crystal  space group  theory  ρ(300 K) [μΩ cm]
PtAgCu  P3m1  r2SCAN  3.9
TiTa₂B₄  Immm  PBEsol  8.8